Relaxed structures from a DFT study of Mo(CO)6 adsorbed on fluorinated rutile TiO2(110), with 5.2 terminal F and 5.2 bridging F per nm²

They can include metastable forms and reference structures, such as a clean host or a free molecule. Learned potentials proposed many of the starting structures, and made any amorphous part.

A slab (C6F12H12MoO78Ti36), relaxed in r2SCAN+rVV10 with the first 54 atoms held:
145
Lattice="10.9719 0 0 3.3121 10.4601 0 0 0 32" pbc="T T F"
H 0.694 0.504 5
H 3.074 2.247 5
H 5.455 3.991 5
H 7.835 5.734 5
H 10.216 7.477 5
H 12.597 9.221 5
H 6.2 1.511 5.433
O 2.484 1.582 5.391
O 4.865 3.325 5.391
H 8.581 3.255 5.433
H 10.962 4.998 5.433
O 7.245 5.068 5.391
H 2.371 6.741 5.433
O 9.626 6.812 5.391
H 4.751 8.485 5.433
O 12.007 8.555 5.391
H 7.132 10.228 5.433
O 3.415 10.299 5.391
O 6.676 0.872 6.001
O 9.057 2.615 6.001
O 11.438 4.358 6.001
O 2.846 6.102 6.001
O 5.227 7.845 6.001
O 7.608 9.588 6.001
Ti 0 0 7.27
Ti 5.486 0 7.27
O 9.032 0.152 7.27
O 4.321 1.591 7.27
Ti 2.381 1.743 7.27
Ti 7.867 1.743 7.27
O 11.413 1.895 7.27
O 6.701 3.335 7.27
Ti 4.761 3.487 7.27
Ti 10.247 3.487 7.27
O 2.821 3.639 7.27
O 9.082 5.078 7.27
Ti 1.656 5.23 7.27
Ti 7.142 5.23 7.27
O 5.202 5.382 7.27
O 11.463 6.821 7.27
Ti 4.037 6.973 7.27
Ti 9.523 6.973 7.27
O 7.583 7.125 7.27
O 2.871 8.565 7.27
Ti 6.417 8.717 7.27
Ti 11.903 8.717 7.27
O 9.963 8.869 7.27
O 5.252 10.308 7.27
O 6.676 0.872 8.538
O 9.057 2.615 8.538
O 11.438 4.358 8.538
O 2.846 6.102 8.538
O 5.227 7.845 8.538
O 7.608 9.588 8.538
O 2.405 1.735 9.282
O 4.785 3.478 9.283
O 7.166 5.222 9.282
O 9.547 6.965 9.281
O 11.926 8.708 9.281
O 3.335 10.451 9.283
O 8.62 0.723 10.532
Ti 6.678 0.854 10.497
O 4.76 0.998 10.544
O 11 2.465 10.529
Ti 9.06 2.598 10.496
O 7.141 2.741 10.545
O 2.409 4.21 10.533
Ti 11.44 4.339 10.494
O 9.522 4.485 10.542
O 4.79 5.953 10.529
Ti 2.849 6.085 10.495
O 11.902 6.229 10.545
O 7.17 7.696 10.533
Ti 5.23 7.826 10.496
O 3.311 7.972 10.542
O 9.551 9.439 10.53
Ti 7.611 9.571 10.497
O 5.692 9.715 10.545
Ti 1.162 0.827 10.58
Ti 3.54 2.57 10.569
Ti 5.92 4.311 10.577
Ti 8.297 6.053 10.573
Ti 10.683 7.8 10.562
Ti 13.069 9.548 10.569
O 2.396 1.733 11.823
O 4.779 3.478 11.824
O 7.159 5.22 11.824
O 9.54 6.965 11.821
O 11.92 8.709 11.821
O 3.329 10.45 11.823
O 6.692 0.855 12.522
O 9.08 2.603 12.522
O 11.452 4.336 12.518
O 2.873 6.088 12.519
O 5.242 7.826 12.522
O 7.628 9.575 12.522
Ti 7.933 1.662 13.704
Ti 10.312 3.405 13.724
Ti 1.726 5.143 13.692
Ti 4.104 6.893 13.724
Ti 6.483 8.636 13.704
Ti 8.867 10.375 13.724
O 9.035 0.167 13.771
O 4.359 1.55 13.806
O 11.41 1.906 13.784
O 6.74 3.296 13.803
O 2.823 3.648 13.769
O 9.121 5.037 13.804
O 5.204 5.396 13.785
O 11.502 6.78 13.793
O 7.581 7.136 13.773
O 2.91 8.523 13.804
O 9.962 8.882 13.77
O 5.288 10.267 13.803
Ti 2.44 1.672 13.903
Ti 4.821 3.414 13.903
Ti 7.198 5.163 13.91
Ti 9.581 6.901 13.877
Ti 11.964 8.644 13.873
Ti 3.368 10.393 13.91
F 6.702 0.858 15.019
F 9.075 2.595 15.022
F 11.471 4.343 15.015
F 2.86 6.072 15.015
F 5.251 7.829 15.022
F 7.623 9.567 15.02
F 9.513 7.006 15.639
F 11.887 8.749 15.635
F 10.96 0.015 15.664
F 2.372 1.77 15.656
F 4.751 3.511 15.656
F 7.144 5.254 15.664
O 9.586 9.416 17.389
O 10.102 4.804 17.52
O 2.897 7.59 17.482
C 10.165 8.653 18.006
C 10.495 5.711 18.089
C 12.893 7.487 18.064
Mo 11.18 7.309 19.199
C 11.837 8.88 20.347
C 12.173 5.99 20.421
C 9.504 7.146 20.375
O 8.575 7.057 21.031
O 12.2 9.752 20.987
O 1.751 5.259 21.103

A slab (C6F12H12MoO78Ti36), relaxed in r2SCAN+rVV10 with the first 54 atoms held:
145
Lattice="10.9719 0 0 3.3121 10.4601 0 0 0 32" pbc="T T F"
H 0.694 0.504 5
H 3.074 2.247 5
H 5.455 3.991 5
H 7.835 5.734 5
H 10.216 7.477 5
H 12.597 9.221 5
H 6.2 1.511 5.433
O 2.484 1.582 5.391
O 4.865 3.325 5.391
H 8.581 3.255 5.433
H 10.962 4.998 5.433
O 7.245 5.068 5.391
H 2.371 6.741 5.433
O 9.626 6.812 5.391
H 4.751 8.485 5.433
O 12.007 8.555 5.391
H 7.132 10.228 5.433
O 3.415 10.299 5.391
O 6.676 0.872 6.001
O 9.057 2.615 6.001
O 11.438 4.358 6.001
O 2.846 6.102 6.001
O 5.227 7.845 6.001
O 7.608 9.588 6.001
Ti 0 0 7.27
Ti 5.486 0 7.27
O 9.032 0.152 7.27
O 4.321 1.591 7.27
Ti 2.381 1.743 7.27
Ti 7.867 1.743 7.27
O 11.413 1.895 7.27
O 6.701 3.335 7.27
Ti 4.761 3.487 7.27
Ti 10.247 3.487 7.27
O 2.821 3.639 7.27
O 9.082 5.078 7.27
Ti 1.656 5.23 7.27
Ti 7.142 5.23 7.27
O 5.202 5.382 7.27
O 11.463 6.821 7.27
Ti 4.037 6.973 7.27
Ti 9.523 6.973 7.27
O 7.583 7.125 7.27
O 2.871 8.565 7.27
Ti 6.417 8.717 7.27
Ti 11.903 8.717 7.27
O 9.963 8.869 7.27
O 5.252 10.308 7.27
O 6.676 0.872 8.538
O 9.057 2.615 8.538
O 11.438 4.358 8.538
O 2.846 6.102 8.538
O 5.227 7.845 8.538
O 7.608 9.588 8.538
O 2.406 1.734 9.281
O 4.785 3.477 9.281
O 7.165 5.22 9.283
O 9.548 6.965 9.282
O 11.927 8.707 9.283
O 3.337 10.451 9.282
O 8.619 0.723 10.531
Ti 6.68 0.853 10.497
O 4.76 0.999 10.544
O 11.001 2.466 10.528
Ti 9.062 2.596 10.496
O 7.141 2.742 10.546
O 2.409 4.21 10.531
Ti 11.44 4.339 10.494
O 9.521 4.485 10.543
O 4.79 5.953 10.528
Ti 2.852 6.084 10.495
O 11.902 6.229 10.547
O 7.17 7.696 10.531
Ti 5.23 7.827 10.496
O 3.311 7.973 10.543
O 9.551 9.44 10.53
Ti 7.612 9.569 10.497
O 5.692 9.715 10.546
Ti 1.156 0.823 10.573
Ti 3.541 2.571 10.562
Ti 5.929 4.318 10.567
Ti 8.304 6.059 10.58
Ti 10.684 7.8 10.569
Ti 13.062 9.543 10.577
O 2.394 1.74 11.821
O 4.776 3.482 11.821
O 7.154 5.226 11.823
O 9.534 6.968 11.823
O 11.917 8.713 11.824
O 3.325 10.457 11.824
O 6.693 0.854 12.522
O 9.081 2.602 12.522
O 11.449 4.34 12.518
O 2.87 6.093 12.519
O 5.241 7.827 12.523
O 7.629 9.573 12.522
Ti 5.45 0.058 13.724
Ti 7.833 1.798 13.703
Ti 10.214 3.54 13.723
Ti 12.591 5.289 13.692
Ti 4.005 7.028 13.724
Ti 6.385 8.77 13.704
O 9.032 0.167 13.809
O 4.357 1.552 13.762
O 11.411 1.912 13.811
O 6.741 3.3 13.763
O 2.818 3.655 13.8
O 9.116 5.039 13.777
O 5.199 5.398 13.811
O 11.497 6.786 13.763
O 7.579 7.138 13.81
O 2.91 8.529 13.779
O 9.961 8.884 13.812
O 5.286 10.27 13.767
Ti 10.949 0.04 13.91
Ti 2.354 1.787 13.88
Ti 4.735 3.533 13.871
Ti 7.12 5.27 13.911
Ti 9.497 7.018 13.903
Ti 11.877 8.762 13.903
F 6.693 0.871 15.019
F 9.066 2.608 15.021
F 11.456 4.364 15.014
F 2.845 6.093 15.016
F 5.242 7.842 15.022
F 7.615 9.58 15.02
F 2.44 1.684 15.641
F 4.821 3.417 15.633
F 7.184 5.171 15.663
F 9.575 6.916 15.656
F 11.954 8.658 15.655
F 3.366 10.413 15.663
O 4.773 1.032 17.394
O 11.532 2.952 17.543
O 4.363 5.678 17.457
C 4.236 1.826 18.011
C 3.973 4.785 18.049
C 1.547 3.051 18.106
Mo 3.286 3.218 19.203
C 4.995 3.365 20.332
C 2.625 1.685 20.398
C 2.349 4.58 20.422
O 5.943 3.445 20.961
O 2.26 0.836 21.067
O 1.83 5.333 21.103

A slab (C6F12H12MoO78Ti36), relaxed in r2SCAN+rVV10 with the first 54 atoms held:
145
Lattice="10.9719 0 0 3.3121 10.4601 0 0 0 32" pbc="T T F"
H 0.694 0.504 5
H 3.074 2.247 5
H 5.455 3.991 5
H 7.835 5.734 5
H 10.216 7.477 5
H 12.597 9.221 5
H 6.2 1.511 5.433
O 2.484 1.582 5.391
O 4.865 3.325 5.391
H 8.581 3.255 5.433
H 10.962 4.998 5.433
O 7.245 5.068 5.391
H 2.371 6.741 5.433
O 9.626 6.812 5.391
H 4.751 8.485 5.433
O 12.007 8.555 5.391
H 7.132 10.228 5.433
O 3.415 10.299 5.391
O 6.676 0.872 6.001
O 9.057 2.615 6.001
O 11.438 4.358 6.001
O 2.846 6.102 6.001
O 5.227 7.845 6.001
O 7.608 9.588 6.001
Ti 0 0 7.27
Ti 5.486 0 7.27
O 9.032 0.152 7.27
O 4.321 1.591 7.27
Ti 2.381 1.743 7.27
Ti 7.867 1.743 7.27
O 11.413 1.895 7.27
O 6.701 3.335 7.27
Ti 4.761 3.487 7.27
Ti 10.247 3.487 7.27
O 2.821 3.639 7.27
O 9.082 5.078 7.27
Ti 1.656 5.23 7.27
Ti 7.142 5.23 7.27
O 5.202 5.382 7.27
O 11.463 6.821 7.27
Ti 4.037 6.973 7.27
Ti 9.523 6.973 7.27
O 7.583 7.125 7.27
O 2.871 8.565 7.27
Ti 6.417 8.717 7.27
Ti 11.903 8.717 7.27
O 9.963 8.869 7.27
O 5.252 10.308 7.27
O 6.676 0.872 8.538
O 9.057 2.615 8.538
O 11.438 4.358 8.538
O 2.846 6.102 8.538
O 5.227 7.845 8.538
O 7.608 9.588 8.538
O 2.405 1.735 9.28
O 4.784 3.478 9.282
O 7.165 5.221 9.283
O 9.547 6.965 9.283
O 11.927 8.708 9.283
O 3.336 10.452 9.282
O 8.62 0.723 10.529
Ti 6.679 0.854 10.494
O 4.761 0.999 10.545
O 11 2.466 10.532
Ti 9.058 2.597 10.496
O 7.141 2.742 10.542
O 2.409 4.21 10.53
Ti 11.441 4.34 10.497
O 9.522 4.485 10.545
O 4.79 5.953 10.532
Ti 2.847 6.085 10.497
O 11.902 6.229 10.544
O 7.17 7.696 10.529
Ti 5.23 7.827 10.496
O 3.312 7.972 10.545
O 9.551 9.44 10.533
Ti 7.609 9.569 10.494
O 5.692 9.716 10.542
Ti 1.156 0.824 10.574
Ti 3.543 2.571 10.559
Ti 5.927 4.319 10.572
Ti 8.305 6.058 10.576
Ti 10.683 7.801 10.572
Ti 13.062 9.543 10.576
O 2.397 1.736 11.821
O 4.779 3.478 11.821
O 7.158 5.22 11.823
O 9.538 6.964 11.823
O 11.921 8.708 11.824
O 3.329 10.45 11.824
O 6.703 0.858 12.519
O 9.071 2.596 12.522
O 11.458 4.345 12.522
O 2.863 6.085 12.522
O 5.25 7.832 12.522
O 7.622 9.566 12.519
Ti 7.933 1.663 13.724
Ti 10.313 3.406 13.703
Ti 1.725 5.145 13.724
Ti 4.103 6.891 13.704
Ti 6.482 8.635 13.724
Ti 8.867 10.374 13.692
O 9.034 0.166 13.785
O 4.359 1.55 13.793
O 11.41 1.906 13.771
O 6.74 3.293 13.803
O 2.821 3.653 13.77
O 9.118 5.037 13.802
O 5.204 5.396 13.773
O 11.501 6.781 13.806
O 7.581 7.136 13.785
O 2.91 8.527 13.803
O 9.965 8.879 13.77
O 5.291 10.267 13.804
Ti 2.438 1.671 13.874
Ti 4.821 3.415 13.876
Ti 7.198 5.162 13.91
Ti 9.582 6.902 13.902
Ti 11.963 8.644 13.903
Ti 3.367 10.393 13.91
F 6.69 0.844 15.015
F 9.08 2.6 15.022
F 11.453 4.336 15.019
F 2.871 6.089 15.02
F 5.245 7.826 15.022
F 7.641 9.574 15.015
F 2.368 1.781 15.636
F 4.748 3.514 15.639
F 10.973 0.026 15.663
F 7.132 5.244 15.663
F 9.515 6.998 15.656
F 11.893 8.742 15.656
O 2.435 4.188 17.387
O 6.677 2.312 17.524
O 6.21 10.016 17.496
C 2.991 3.41 18.009
C 3.286 0.458 18.076
C 5.697 2.213 18.097
Mo 3.966 2.043 19.208
C 2.265 1.89 20.349
C 4.921 0.702 20.436
C 4.62 3.594 20.385
O 1.32 1.807 20.982
O 4.981 4.452 21.044
O 8.761 10.419 21.122

A slab (C6F12H12MoO78Ti36), relaxed in r2SCAN+rVV10 with the first 54 atoms held:
145
Lattice="10.9719 0 0 3.3121 10.4601 0 0 0 32" pbc="T T F"
H 0.694 0.504 5
H 3.074 2.247 5
H 5.455 3.991 5
H 7.835 5.734 5
H 10.216 7.477 5
H 12.597 9.221 5
H 6.2 1.511 5.433
O 2.484 1.582 5.391
O 4.865 3.325 5.391
H 8.581 3.255 5.433
H 10.962 4.998 5.433
O 7.245 5.068 5.391
H 2.371 6.741 5.433
O 9.626 6.812 5.391
H 4.751 8.485 5.433
O 12.007 8.555 5.391
H 7.132 10.228 5.433
O 3.415 10.299 5.391
O 6.676 0.872 6.001
O 9.057 2.615 6.001
O 11.438 4.358 6.001
O 2.846 6.102 6.001
O 5.227 7.845 6.001
O 7.608 9.588 6.001
Ti 0 0 7.27
Ti 5.486 0 7.27
O 9.032 0.152 7.27
O 4.321 1.591 7.27
Ti 2.381 1.743 7.27
Ti 7.867 1.743 7.27
O 11.413 1.895 7.27
O 6.701 3.335 7.27
Ti 4.761 3.487 7.27
Ti 10.247 3.487 7.27
O 2.821 3.639 7.27
O 9.082 5.078 7.27
Ti 1.656 5.23 7.27
Ti 7.142 5.23 7.27
O 5.202 5.382 7.27
O 11.463 6.821 7.27
Ti 4.037 6.973 7.27
Ti 9.523 6.973 7.27
O 7.583 7.125 7.27
O 2.871 8.565 7.27
Ti 6.417 8.717 7.27
Ti 11.903 8.717 7.27
O 9.963 8.869 7.27
O 5.252 10.308 7.27
O 6.676 0.872 8.538
O 9.057 2.615 8.538
O 11.438 4.358 8.538
O 2.846 6.102 8.538
O 5.227 7.845 8.538
O 7.608 9.588 8.538
O 2.406 1.734 9.281
O 4.787 3.478 9.281
O 7.167 5.22 9.283
O 9.547 6.963 9.284
O 11.927 8.707 9.282
O 3.336 10.45 9.281
O 8.62 0.722 10.531
Ti 6.68 0.855 10.492
O 4.76 0.998 10.545
O 11.001 2.466 10.528
Ti 9.062 2.599 10.497
O 7.142 2.742 10.545
O 2.409 4.209 10.53
Ti 11.441 4.341 10.496
O 9.522 4.484 10.544
O 4.79 5.953 10.531
Ti 2.849 6.086 10.492
O 11.902 6.228 10.545
O 7.171 7.695 10.528
Ti 5.232 7.829 10.497
O 3.312 7.972 10.545
O 9.551 9.439 10.53
Ti 7.611 9.572 10.496
O 5.692 9.715 10.543
Ti 1.161 0.829 10.573
Ti 3.541 2.571 10.573
Ti 5.922 4.315 10.57
Ti 8.306 6.061 10.57
Ti 10.685 7.803 10.577
Ti 13.066 9.546 10.57
O 2.396 1.733 11.821
O 4.779 3.477 11.82
O 7.161 5.222 11.827
O 9.538 6.962 11.828
O 11.919 8.706 11.822
O 3.329 10.451 11.822
O 6.698 0.852 12.516
O 9.084 2.599 12.522
O 11.454 4.336 12.522
O 2.867 6.083 12.516
O 5.256 7.828 12.522
O 7.627 9.562 12.522
Ti 7.937 1.657 13.703
Ti 10.319 3.399 13.725
Ti 1.727 5.143 13.703
Ti 4.107 6.887 13.703
Ti 6.487 8.632 13.726
Ti 8.867 10.375 13.704
O 9.034 0.158 13.775
O 4.362 1.549 13.794
O 11.415 1.904 13.783
O 6.744 3.291 13.795
O 2.826 3.647 13.773
O 9.123 5.034 13.812
O 5.205 5.391 13.774
O 11.502 6.776 13.8
O 7.585 7.135 13.794
O 2.91 8.521 13.795
O 9.965 8.876 13.781
O 5.293 10.265 13.802
Ti 2.443 1.669 13.902
Ti 4.822 3.414 13.896
Ti 7.204 5.154 13.89
Ti 9.585 6.9 13.904
Ti 11.964 8.643 13.9
Ti 3.373 10.384 13.9
F 6.699 0.853 15.014
F 9.075 2.58 15.017
F 11.479 4.336 15.015
F 2.87 6.08 15.014
F 5.234 7.823 15.017
F 7.634 9.587 15.015
F 10.966 0.012 15.654
F 2.383 1.761 15.655
F 4.761 3.505 15.65
F 7.124 5.236 15.657
F 9.525 6.99 15.666
F 11.901 8.73 15.655
O 9.725 4.297 17.202
O 7.022 7.981 17.243
C 9.085 4.843 17.973
C 7.359 7.195 17.999
O 5.445 3.972 18.565
C 6.334 4.623 18.856
Mo 7.943 5.799 19.384
C 9.558 6.976 19.87
O 10.457 7.629 20.127
C 8.522 4.397 20.774
C 6.796 6.749 20.802
O 8.844 3.618 21.542
O 6.158 7.277 21.587
